Simulation summary

## In2PAs in P3m1
PET-MAD-S 1.6 (machine-learned potential) results
shear modulus (Hill average): 27.64 GPa
Young's modulus (Hill average): 71.96 GPa
elastic constant C11: 99.42 GPa
elastic constant C12: 45.41 GPa
elastic constant C13: 33.61 GPa
elastic constant C33: 119.9 GPa

## Ca7Sb3O2 in I4/mmm
MACE-MPA-0 (machine-learned potential) results
volume: 25.2 Å³ per atom

## CdLi2SiTe4 in I-42m
AM05 results
remark: doubtful
mean electron mass: 0.16 electron masses

## Mg2LuTaO6 in R3
r2SCAN results
shear modulus (Hill average): 89.18 GPa
Young's modulus (Hill average): 226.1 GPa
elastic constant C11: 298.4 GPa
elastic constant C12: 121.0 GPa
elastic constant C13: 93.96 GPa

## SrHg2InBi in C2/m, -1% biaxial strain in the (010) plane
r2SCAN results
volume: 29.2 Å³ per atom

## WGeO4 in P4/mmm, pressure: 12 GPa
LDA results
density of states within about 0.2 eV of the Fermi level: 0.495 states/eV per atom

## CuZnAs in P63mc
SCAN+rVV10 results
density of states within about 0.2 eV of the Fermi level: 0.067 states/eV per atom

## BaCaSn2O6 in P4/mmm
PBEsol results
energy of formation: -2.26 eV per atom